When a Si atom (bonded to H and 3 Cl) of intact adsorbed SiHCl3 on pristine Ru(0001) (coverage 0.99 per nm²) is calculated with RPBE ΔSCF on r2SCAN+rVV10 geometries (remark: its lab check passed, but had no case like this; at best metastable, as a reacted form is lower), the binding energy of the Si 2p3/2 photoemission line (zero at the Fermi level, calibrated using one measured line) is 102.79 eV.
When a surface Si atom (bonded to Si and 2 Ge, and to O of the adsorbate; level with the adsorbate-free surface's top heavy atom) beside reacted benzaldehyde (turned into C7H7O (with H from the slab, on Si)) on H:Si0.5Ge0.5(100)-(2×1) with both atoms of every dimer singly H-terminated (coverage 0.82 per nm²) is calculated with HSE06 ΔSCF on r2SCAN+rVV10 geometries (remark: its lab check passed, but had no case like this; one random arrangement of the alloy; other products may be lower), the binding energy E_b of the silicon 2p3/2 level with respect to the vacuum level of the surface without adsorbates (calibrated to one measured line) is 104.85 eV and the ΔBE(Si 2p3/2) vs. the substrate peak is 0.85 eV.